Computed values

ordered HgS₀.₅Te₀.₅ (space group P4̄m2, No. 115), As at the S position (AsS), under -0.5% of biaxial strain in the (001) plane, 1 in 8
functional: optB88-vdW
substitution energy E_sub: 1.22 eV

MgCd₂Se₃ (space group P2₁, No. 4), Sb at the Mg position (SbMg), 1 in 4
functional: DFT (PBEsol)
substitution energy E_sub: 3.66 eV